First-principles data

Within r²SCAN+U, cubic VZrF6 (space group Fm-3m, cubic) is found to have a distance to the next valence band of its spin of 0.00 eV.
Within r²SCAN+rVV10, K4Ag3Cl10 (space group I4/mmm) is found to have a states at the Fermi level per eV per atom of its element (Ag 4d) of 0.48 and a states at the Fermi level per eV per atom of its element (Cl 3p) of 0.26.
orthorhombic AlAg2Ba6 (space group Immm, orthorhombic) was studied in DFT (r2SCAN), where its mean Bader charge (Ba) equals 0.84 e, its mean Bader charge (Ag) equals -1.36 e and its mean Bader charge (Al) equals -2.04 e.
Sc5PdCu4 (space group P4/mmm) was studied in DFT (r2SCAN), where its resistivity times mean free path along worst axis equals 16.1 ×10⁻¹⁶ Ω m².
Within DFT (r2SCAN), rhombohedral CuPt2Pd2 (space group R-3m, rhombohedral) is found to have a colour CIELAB (L*) of 87, a colour CIELAB (a*) of 0.00, a colour CIELAB (b*) of 7 and a colour CIELAB (C*) of 7.
monoclinic MoTe3 (space group P2_1/c, monoclinic) was studied in r²SCAN+rVV10, where its calculated band gap equals 0.2 eV.
C30H24MnN4O8 (space group P-1) was studied in r²SCAN+rVV10, where its net moment equals 0.1 μB/atom.
Within DFT (r2SCAN), cubic BiGaZr6 (space group Pm-3, cubic) is found to have a net moment of 0.2 μB/atom.